First-principles data

water-induced Si–H scission in SiHF2-H under aqueous conditions, associative mechanism, in pure water, 3 extra water molecules treated explicitly | LC-ωPBE-D3(BJ)/SMD//B3LYP-D4 (remark: this method missed its lab check) | ΔG_RC relative to isolated reactants (T = 25 °C): 25.2 kJ mol⁻¹ | relative Gibbs energy of TS1 (Si-O bond forming and H transfer, 25 °C, separated reactants taken as zero): 50.2 kJ mol⁻¹ | free energy of the Si–H cleavage/H-transfer transition state TS2 at 25 °C relative to the reactants at infinite separation: 65.7 kJ mol⁻¹ | G_rel of the product complex (25 °C, reference: infinitely separated reactants): -78.5 kJ mol⁻¹